PBE+U predicts that BaLaNiO4 (barium lanthanum nickel oxide) (Cmcm, #63) has a volume of 14.2 A^3/atom.

Stillinger-Weber (force field) gives Cd2SSe (P-4m2, #115) a volume of 26.2 A^3/atom.